We ran DD-PBE0 on HSE06 geometries on a N vacancy defect in AlN (charge +2, spin 1/2, about C3v symmetry, nucleus: Al with 3 N at 1.83 to 1.84 Å, with the most spin, mean of 3 alike) (remark: the isotropic part lacks core polarization) and found that its ²⁷Al isotropic hyperfine coupling constant is 44.2 MHz and its b(²⁷Al) = (A∥ − A_iso)/2 is 11.6 MHz.
When C replacing O in α-Al₂O₃ (space group R-3c, no. 167) (charge -1, spin 1/2, about C2 symmetry, nucleus: Al with 1 C at 1.88 Å and 5 O at 1.88 to 2.06 Å, 1.88 Å from the atom with the most spin, mean of 2 alike) is calculated with r2SCAN on HSE06 geometries (remark: the isotropic part lacks core polarization), the ²⁷Al isotropic hyperfine coupling constant is -17.5 MHz and the b(²⁷Al) = (A∥ − A_iso)/2 is 3.44 MHz.